Simulation summary

DFT-r2SCAN gives a silicon substitutional on gallium (site 2 of 2) in ordered Ga₀.₄Al₀.₆As (space group Cm, monoclinic) (1 of 6 replaced) a lattice parameter a of 6.968 angstrom, a unit-cell parameter b of 4.017 angstrom, a lattice parameter c of 16.46 angstrom, a mean dopant–neighbour distance over the 4 closest atoms of 2.397 angstrom and a relative change in volume per atom of -0.031 %.

DFT-PBEsol predicts that the (112̄0) surface of ordered Sc₀.₂₅In₀.₅Ga₀.₂₅N (space group R3̄m, rhombohedral) (8.0 Å thick) has a surface energy of 1.95 J m-2.

LAK predicts that a neutral Si vacancy in GeSiN2O (space group Cm) (under -2.25% of biaxial strain in the (100) plane (on the ordered crystal's own axes), 30-atom cell) has a total spin magnetic moment of the cell of 4 μ_B and a maximum spin magnetic moment on a single atom of 0.760 μ_B.

DFT-PBEsol gives a neutral O vacancy (site 2 of 2) in Ag3In2BiO6 (space group C2/m) (36-atom cell) a theoretical largest energy gap near the Fermi level of 0.958 eV and a theoretical E_LUMO − E_HOMO of 0.958 eV.

DFT-PBE gives an aluminum substitutional on tin in tin germanide SnGe₂ (space group P3̄m1, trigonal) (1 of 8 replaced) a lattice parameter a of 4.229 angstrom, a lattice parameter c of 10.61 angstrom, a mean dopant–neighbour distance over the 4 closest atoms of 2.601 angstrom and a relative change in volume per atom of -2.409 %.

r2SCAN+D3(BJ) predicts that a lead substitutional on indium (next to 1 In and 3 Te) in ordered InTe₀.₅Se₀.₅ (space group P6₃mc, hexagonal) (1 of 16 replaced) has a lattice parameter a of 4.188 angstrom, a lattice parameter c of 17.52 angstrom, a mean dopant–neighbour distance over the 4 closest atoms of 2.969 angstrom and a relative change in volume per atom of 0.823 %.

DFT-PBEsol gives the (111) surface of calcium osmium hydride Ca₂OsH₆ (space group Fm3̄m, cubic) (16.5 Å thick) a film thickness (nucleus to nucleus) of 14.46 angstrom and a shortest nearest-neighbor distance of 1.715 angstrom.

PW91 predicts that the (010) surface of SnGeSeTe (space group R3m) (8.4 Å film) (remark: doubtful: it includes the strain energy of another functional's geometry) has a surface energy of 0.20 J m-2.

DFT-r2SCAN gives Ga substituting for Si in La2FeCoSi2 (space group P-4m2) (1 in 8) a substitution energy E_sub of 1.00 eV.

DFT-PBEsol predicts that a germanium substitutional on phosphorus in Ga₂NP (space group P3m1, trigonal) (1 of 9 replaced) has a near-Fermi-level density of states (DOS, window half-width ≈ 0.4 eV) of 0.114 states/eV per atom.

PBE+D3(BJ) gives the tin platinum sulfide SnPtS₄ (space group P2/m, monoclinic) a lattice parameter a of 5.283 angstrom, a unit-cell parameter b of 3.630 angstrom and a lattice parameter c of 6.252 angstrom.

DFT-PBEsol predicts that the (112̄0) surface of intermetallic Hf₅Zr (space group P6̄m2, hexagonal) (9.5 Å thick) has a mean NN distance of 2.996 angstrom, a film thickness (nucleus to nucleus) of 7.715 angstrom and a shortest nearest-neighbor distance of 2.970 angstrom.